Calculated properties

Task: estimate the harmonic transition-state theory on RPBE//rev-vdW-DF2 result for HCOOH(ads) → HCO(ads) + OH(ads) on Br-covered Mo(110), initial Br coverage 5.3 atoms nm⁻² (1.12 nm² cell) (remark: the layer rearranges into a higher form than its reference, and a lower one may exist; any barrier to entering the layer is left out).
Answer: log₁₀ of the reaction probability per gas-surface collision at 300 °C, without blocking by the layer -8.9

Task: estimate the harmonic transition-state theory on r²SCAN+rVV10//rev-vdW-DF2 result for the reaction chd* → cyclo[CH2CHCHCHCHCH]* + H* on Ru(0001) precovered with 9.8 O per nm² (1.02 nm² cell, chd: 1,3-cyclohexadiene) (remark: the same calculation in rev-vdW-DF2 missed its lab check on clean surfaces' barriers; any barrier to entering the layer is left out).
Answer: log₁₀ of the reaction probability per gas-surface collision at 300 °C, without blocking by the layer 0.0